DFT results

DFT (PBEsol) predicts that cubic ReO3 (remark: without LO-TO splitting) has a highest optical phonon frequency at Γ of 716 cm-1.
DFT (r2SCAN) predicts that BaIn2 (P6/mmm) has a bulk modulus K of 32 GPa.
hybrid DFT (HSE06) predicts that Pt2NiGa (P4/mmm) (remark: doubtful: the run may have ended in a false, metastable or unconverged electronic or spin state) has a total magnetic moment per atom of 0.31 Bohr magnetons per atom.
MACE-MPA-0 (machine-learned potential) predicts that GaAlNAs (Pmn2_1) has a minimum optical phonon frequency ω_min at the Γ point (imaginary modes negative) of 81.66 cm-1.
SCAN+rVV10 gives HfSi4C5 (P3m1) an enthalpy of formation of -0.22 eV atom⁻¹.
hybrid DFT (HSE06) predicts that VFeF6 (R-3) (-2% isotropic strain within the (0001) plane) has a largest atomic spin magnetic moment of 4.275 μB, an elastic strain energy of 1.084 meV per atom and a half-trace of the in-plane stress tensor (compression negative) of -0.653 GPa.
DFT (r2SCAN) predicts that Mg2YNi2 (I4/mmm) has an enthalpy of formation of -0.17 eV atom⁻¹.
r²SCAN+D3(BJ)-ATM predicts that K3Sc3Te5Se (Cm) (remark: doubtful: it includes the strain energy of another functional's geometry) has an enthalpy of formation of -1.56 eV atom⁻¹.